Calculated properties

Formula	Symmetry	System	Method	Remark	Result	experiment
Ge2 Ni1 Pd1	P2_1/m	-	HSE06 hybrid DFT	doubtful: it includes the strain energy of another functional's geometry	heat of formation -0.44 eV per atom	-
Al2 In1 N4 Y1	I-4	neutral O in an interstitial position, 40-atom cell	HSE06 hybrid DFT	-	calculated maximum bandgap in the neighbourhood of the Fermi energy 2.968 eV; calculated HOMO-LUMO energy gap ΔE_HL 2.968 eV	-
CaScBi2	R-3m	(10-10) surface, 12.2 Å film	WC	doubtful: it includes the strain energy of another functional's geometry	γ_surf 0.86 J/m²	-
Mn2 S4 Ti1	C2/m	(110) face, 9.4 Å film	optB86b-vdW	-	work function Φ 5.17 eV	-
Fe5Pt2PdNi2	P4/mmm	-	GGA-PBEsol	-	C13 163.0 GPa; C33 314.6 GPa; C44 130.1 GPa; largest atomic spin magnetic moment 2.832 μ_B; Poisson's ratio (Hill) 0.292; longitudinal sound speed in the polycrystalline material 5.482 km s⁻¹	-
Co3 Ti4 W1	P4/mmm	-	MACE-MPA-0 (machine-learned potential)	-	Hill shear modulus 50.14 GPa; VRH-averaged elastic modulus E 137.2 GPa; C11 243.2 GPa; C12 157.0 GPa; C13 128.8 GPa; C33 245.6 GPa	-
Fe1 Ni3	Cm	neutral C in an interstitial position, 32-atom cell	r2SCAN meta-GGA	-	max. displacement of host atoms 0.103 Å	-
Rh5 V3	Amm2	-	HSE06 hybrid DFT	-	density of states N(E) averaged over approximately E_F ± 0.4 eV 0.677 states/eV per atom	-
Ba4 Cr1 Cu1 F12	C2/m	-	r2SCAN meta-GGA	doubtful	reciprocal of the direction-averaged inverse hole effective mass 4.671 m_e	-
marcasite-type cobalt diselenide	-	(010) face, 11.4 Å film	PBEsol+DMFT	-	calculated band-gap energy 0.00 eV	bulk CoSe2 (pyrite, Pa-3): band gap 0 eV (a metal, no gap)
Al1 C1 N1 Si1	P3m1	-	PBE0	-	calculated band-gap energy 5.15 eV	-
TaWSe2Te2	P3m1	-	r2SCAN+rVV10+SOC	-	density of states N(E) averaged over approximately E_F ± 0.4 eV 0.374 states/eV per atom	-
Au1 Cu2 Mg1	P4/mmm	neutral Mg on the Au site, 32-atom cell	r2SCAN meta-GGA	-	density of states N(E) averaged over approximately E_F ± 0.4 eV 0.295 states/eV per atom	-
Al2 Fe1 Mn1	Cmcm	(110) face, 12.2 Å film	HSE06 hybrid DFT	doubtful	work function Φ 4.55 eV	-
Ge1 Ta1 V1	P-62m	-	r2SCAN meta-GGA	-	heat of formation -0.43 eV per atom	-
SrCaPd2O6	Amm2	-	GGA-PBEsol	-	bulk modulus 151 GPa	-
Mo1 Ru2 Si1	P4/mmm	-	GGA-PBEsol	-	lowest zone-centre optic mode frequency (negative when imaginary) 141.4 cm⁻¹	-
In8 S2 Se1 Te5	-	freestanding sheet	GGA-PBEsol	doubtful	ionization energy 5.50 eV	-
K2NiF4-type dicalcium silicate	-	Pb atom occupying a Si lattice site, 1 in 5	rev-vdW-DF2	doubtful: it includes the strain energy of another functional's geometry	substitutional energy 8.59 eV	-
WP2	Cmc21	(100) surface, 7.9 Å film	rev-vdW-DF2	-	density of states N(E) averaged over approximately E_F ± 0.2 eV 0.769 states/eV per atom	-
Ge4 V1 W1	P4/mmm	(110) face, 4.6 Å film	HSE06 hybrid DFT	doubtful	density of states N(E) averaged over approximately E_F ± 0.2 eV 0.446 states/eV per atom	-
Ag4 Co1 Sc5	P4/mmm	-	MACE-MPA-0 (machine-learned potential)	-	heat of formation -0.29 eV per atom	-
Co8 Fe1 Ni3	P-31m	-	MEAM (force field)	-	average volume per atom 11.1 Å^3/atom	-
Nb2 Si2 Ta1	P4/mbm	-	rev-vdW-DF2	-	calculated band-gap energy 0.00 eV	-